formula & case & method & remark & result \\
\hline
step in which adsorbed AlH(CH$_3$)$_2$Cl and adsorbed ScCl$_2$ react to give adsorbed AlH(CH$_3$)Cl and adsorbed Sc(CH$_3$)Cl$_2$ on Al/Sc-terminated Al$_3$Sc(111) & - & harmonic transition-state theory on r2SCAN+rVV10//rev-vdW-DF2 & the same calculation in rev-vdW-DF2 missed its lab check on barriers; the saddle is only one stage's, and another may be higher; the barrier may be too low, as DFT didn't follow the whole path; DFT didn't follow the whole path & log10(k$_f$/s⁻¹) at 200 °C, per site at unit coverages 7.6; log10(k$_f$/s⁻¹) at 300 °C, per site at unit coverages 8.3; log10(k$_f$/s⁻¹) at 400 °C, per site at unit coverages 8.8; log10 of the reverse reaction rate per site in s⁻¹ at unit coverages and 300 °C 7.6 \\
(Zn, Ta)-codoped w-GaN with Zn on 33.3% and Ta on 16.7% of cation sites & stress-free, one Ga$_{24}$Zn$_{16}$Ta$_8$N$_{48}$ SQS, homogeneous ferroelectric reversal along the path through the layered-hexagonal nonpolar reference & DFT-PBEsol & the same calculation in r2SCAN+rVV10 missed its lab check; real films switch at far lower fields & intrinsic E$_c$ from the steepest slope of the path (forward) 16.3 MV/cm; intrinsic switching field from the maximum slope of the energy path, backward 20.2 MV/cm \\
a free-standing (111) film of 4 cation layers cut from polar orthorhombic (Pca21) HfO2 & polar axis c, with 4 H2O taken up on each face and 1 × (H⁺ taken off on the positive face and H⁺ added on the negative face) per 45 Å² cell & one-shot HSE06 on r2SCAN+rVV10 orbitals and geometries & not checked against measurements; some molecules are loosely bound and turn easily; sensitive to the arrangement of H; the k-mesh can miss a band edge & ionization energy at the positive polar face 6.94 eV; IP (P⁻ surface) 6.00 eV \\
gas-phase reaction HfCpCl3 + Si(NH2)3 → HfCpCl2 + SiCl(NH2)3 & second reactant: a molecular model of a K centre, which is a threefold Si with an unpaired electron; surface modeled: silicon nitride & PW6B95-D3(BJ)//ωB97X-D3(BJ) & not checked against measurements; the saddle lies below the separated products; another of the model's groups binds in the highest saddle, which may lie too low; a far lower saddle may exist; strong spin-orbit coupling is left out & H(TS) − H(separated reactants) at 298 K on the doublet (S = 1/2) surface -19.0 kJ/mol \\